Simulation summary

formula & space group & system & method & remark & result \\
\hline
elementary step Mo(C$_6$H$_6$)* + * → Mo* + C$_6$H$_6$* on Mo(110) & - & - & harmonic transition-state theory on r2SCAN+rVV10//rev-vdW-DF2 & the same calculation in rev-vdW-DF2 missed its lab check on barriers; an adsorbate's ring lies on the surface, and has nearly left its metal & log10 of the rate constant of the forward reaction in s⁻¹ at 200 °C 8.1; log10 of the rate constant of the forward reaction in s⁻¹ at 300 °C 9.0; log10 of the rate constant of the forward reaction in s⁻¹ at 400 °C 9.6 \\
F-covered GaN(0001) having three F atoms for each four uppermost Ga & - & etch step *GaF + *N + HF(g) + HF(g) → *GaF-F + *N-H + HF(g), where F is shared with Ga (HF splitting its H-F bond over GaF and N, with a second HF as the proton's relay), initial N site coordination: 4 Ga at 1.95/1.97/1.98/1.99 Å, A$_{cell}$ = 1.05 nm² & r2SCAN+rVV10 & other bonds change too; the polar slab has an unscreened field & length of the Ga–F bond formed in the reaction, in the product geometry 2.01 Å; length of the N–H bond formed in the reaction, in the product geometry 1.01 Å \\
amorphous In-Ga-Zn oxide (In:Ga:Zn = 4:1:1) & - & Zn atom (bonded to 4 O and 1 H; to 4 O without the defect; 1.96 Å from the defect) at interstitial H (charge -1; as H on metal; nearest metals In at 1.8 Å, Zn at 2.0 Å, In at 2.6 Å, Ga at 3.0 Å and Ga at 3.2 Å) & r2SCAN meta-GGA & such values missed their lab check; a learned potential made the glass; usually not the lowest form at this charge & nuclear quadrupole coupling constant C_Q of ⁶⁷Zn 21.9 MHz; EFG asymmetry parameter η 0.25 \\
vacancy-compensated N-doped Hf$_{0.5}$Zr$_{0.5}$O$_2$ (monoclinic, P21/c) with 3.12% N on anion sites and 1.56% vacancies on O sites & - & coherent with the (111) plane of the polar phase at -2% biaxial strain, in its own most stable orientation, one SQS supercell (Hf$_{16}$Zr$_{16}$O$_{61}$N$_2$) & DFT-LDA & not checked against measurements; the monoclinic phase is strongly distorted & shortest pseudocubic lattice parameter 5.007 Å; intermediate pseudocubic lattice constant 5.112 Å; long-axis lattice parameter of the pseudocubic cell 5.282 Å \\
amorphous oxide with a metal composition of In:Ga:Zn = 1:3:2 & - & Zn atom (bonded to 4 O; 3.57 Å from the defect) at interstitial H (charge -1; as H on metal; nearest metals Zn at 1.8 Å, In at 2.0 Å, Zn at 2.0 Å, Ga at 3.1 Å and Zn at 3.6 Å) & r2SCAN meta-GGA & not checked against measurements; a learned potential made the glass; usually not the lowest form at this charge; includes a lasting rearrangement of the glass; without the cell's charged background, about 0.2 eV higher per unit of positive charge; with the core hole its sign may differ & Zn 1s binding energy shift in the initial-state approximation, relative to the Zn mean in the pristine film -0.37 eV; change in the atom's initial-state Zn 1s binding energy on introducing the defect 0.03 eV \\
beta-Si$_3$N$_4$ & - & silicon–aluminum complex ($\mathrm{Si_{N}}$–$\mathrm{Al_{Si}}$), 3-fold Si-coordinated N site, mean distance 1.74 Å, total magnetic moment 0 μB for q = 0 and 1 μB for q = -1, metastable configuration for q = 0 & DD-r2SCAN & one charge is never the lowest (negative U); the pair isn't bound at some charges & acceptor ionization energy (1-/0) 3.47 eV; trap depth E$_c$ − E$_t$ (1-/0) 3.48 eV \\
SiO$_2$ film on Si$_3$N$_4$ & - & Si atom (bonded to 2 O at 1.62 to 1.63 Å, 1 N at 1.72 Å and 1 Si at 2.43 Å; 1.2 Å from the defect's centre; 0.2 Å into the amorphous Si3N4 from the interface) at an O vacancy (charge 0; 0.3 Å into the amorphous Si3N4 from the interface) in a stack & HSE06 ΔSCF & atoms' shifts narrowly missed their lab check; one small model of the interface; the frozen core made Si's shifts 12% too large in test molecules & core-level shift (CLS) of Si 2p from its mean binding energy inside the pristine (defect-free) amorphous Si$_3$N$_4$ 0.17 eV \\
bare Ru(0001) surface & - & band of the antisymmetric Ru-C stretch of CH2 bonded to three Ru (the lower in wavenumber of 2 such; one mode per cell) at the reacting site after the step Me* → CH2* + H* (earlier: Me is adsorbed alone), A$_{cell}$ = 1.0 nm² & rev-vdW-DF2 & such values missed their lab check in r2SCAN+rVV10; the product may have lower forms & harmonic frequency 330 cm-1 \\
amorphous Ta$_3$N$_5$ with one added Ge atom & - & electron chemical potential at midgap & HSE06 on r2SCAN geometries & not checked against measurements; a learned potential made the glass & thermodynamically stable charge state 4 e \\
Cr at the Mo(110)/TaN(0001) coincidence interface with Ta-terminated WC-type TaN & - & interfacial solute density of one atom per 1.05 nm², 15:14 surface cells in coincidence at 0.4°, TaN side strained by 1.4% and -0.7% & RPBE & not checked against measurements; an idealized interface, with no sites tried inside the TaN & impurity segregation energy from substitutional solution in bulk molybdenum, energetically most favourable site (negative if bound) -0.02 eV \\
B4 ZnO & - & silicon–sodium complex ($\mathrm{Si_{Zn}}$–$\mathrm{Na_{Zn}}$), charge +1, C1 symmetry, local vibrational mode: the 2nd highest of 4 & r2SCAN meta-GGA & - & fractional contribution of the defect's silicon atom to the kinetic energy of the mode 0.44; KE(O)/KE(mode) for O at 1.67 Å from defect Si (higher ratio of 2 such atoms) 0.36; proportion of the vibrational mode's kinetic energy carried by an O neighbour 1.67 Å away from the Si of the defect (lesser share of 2 such neighbours) 0.15; angle between the c axis and the displacement of the defect Si atom 80 degrees \\
HfO2 & Pca21 & Al on Hf's site next to Ta on Hf's site, charge +1, spin 1/2, about C1 symmetry, nucleus: Al with 6 O at 1.91 to 1.99 Å, part of the defect, 1.95 Å from the atom with the most spin & PBEsol on HSE06 geometries & the electron may be partly the host's own & e²qQ/h of ²⁷Al 3.17 MHz; Voronoi spin population of the atom -0.007 electrons \\